DFT results

## Al5GaP5As in Pmm2, +4.5% shear strain between [001] and [010]
HSE06 hybrid DFT results
electron effective mass: 0.32 m0

## LaPdZn in Pnma, -1% uniaxial strain along [001]
GGA-PBEsol results
average volume per atom: 20.7 Å^3/atom

## NaHgF3 in R3c
LDA (VWN) results
calculated E_gap: 1.36 eV

## Pt3Hf5 in P-4m2, using the Ti5Pt3 cell parameters
r2SCAN meta-GGA results
average nearest-neighbor distance ⟨dNN⟩: 2.559 angstrom
mean radius of the first coordination shell around the hafnium site: 2.564 angstrom

## AlBSb2 in R3m, +2.25% biaxial strain in the (10-10) plane
GGA-PBEsol results
remark: doubtful: two programs disagree under PBEsol
E(ε) − E(0): 10.89 meV/atom

## Cr3Ti2Sc in P4/mmm, under biaxial strain of +3.6% in the (001) plane
PBEsol+DMFT results
largest long-lived d-shell local moment in the paramagnetic state: 2.904 Bohr magnetons
max. d-shell μ_inst: 3.291 Bohr magnetons

## Mg4Pt2PdAu in R-3m
EAM (force field) results
lowest zone-centre optic mode frequency (negative when imaginary): 65.56 cm⁻¹

## RuFeZrSr3O9 in P3m1
MACE-MPA-0 (machine-learned potential) results
remark: without LO-TO splitting
ω_max(Γ): 764 cm⁻¹

## Ta5Mn4Co in P4/mmm, at 16 GPa
mBEEF results
magnetization M: 0.17 μ_B/atom

## CuNiCr2 in P4/mmm
GGA-PBEsol results
formation enthalpy: 0.17 eV/atom

## Zn2PtPd2O8 in C2/m
MACE-MPA-0 (machine-learned potential) results
formation enthalpy: -0.85 eV/atom

## Al5AgIrY in C2/m, +1% [010] uniaxial strain
r2SCAN meta-GGA results
distance from Ag to its farthest first-shell neighbor: 2.763 angstrom
average transverse strain: -0.329 %